interstitial hydrogen near the interface of a HfO2/SiO2 stack on Si0.75Ge0.25(001) strained to the Si lattice, 0.6 Å into the Si0.75Ge0.25 from interface 1, the upper (001) face of Si0.75Ge0.25 against SiO2, bonded to 2 Si at charge +1, bonded to 1 Si at charge -1; DFT-r2SCAN (remark: one site in one model; a metastable level in HSE06; the same calculation in HSE06 missed its lab check); +1/0 CTL relative to the Si0.75Ge0.25 VBM: 0.45 eV
a Ge vacancy near the interface of SiO2 on Si0.75Ge0.25(110) strained to Si, 8.7 Å into the Si0.75Ge0.25 from interface 1, at a site bonded to 2 Ge + 2 Si; DFT-r2SCAN (remark: one site in one model; one charge is only metastable; the same calculation in HSE06 missed its lab check); +2/+1 CTL relative to the Si0.75Ge0.25 VBM: -0.46 eV; +1/0 CTL relative to the Si0.75Ge0.25 VBM: -0.26 eV; -1/-2 CTL relative to the Si0.75Ge0.25 VBM: 0.64 eV; -2/-3 CTL relative to the Si0.75Ge0.25 VBM: 0.93 eV